DFT results

When Ca2LuH7 [P3m1] is calculated with r2SCANh, the formation energy per atom is -0.65 eV/atom.